Simulation summary

Ca2GeS4 [Ama2], Sn substituting for Ge, 1 in 4
functional: revTPSS
remark: doubtful: it includes the strain energy of another functional's geometry
substitution energy E_sub: 0.09 eV

W2S3Te [Cm], sheet, 3 layers
functional: r²SCAN+D3(BJ)
energy of cleavage: 0.56 J m-2

trigonal ordered ZnS0.25Te0.75 [P3m1, no. 156], substitutional Sb on the Te site (site 2 of 3), 1 in every 12 substituted
functional: r2SCAN
substitution energy E_sub: 1.55 eV

Hf3Cu4Si2 [P-62m], (10-10) surface, 5.4 Å film
functional: r²SCAN+SOC
mean density of states in a window of roughly ±0.2 eV centred on E_F: 0.722 states/eV per atom